Q: What does DFT-LDA give for orthorhombic Co4Ni3Cu (Pmmm) (4 GPa)?
A: The density of states within about 0.2 eV of the Fermi energy is 1.242 states/eV per atom, the DOS spin polarization near E_F is -68.99 % and the maximum atom-resolved spin moment is 1.530 μ_B.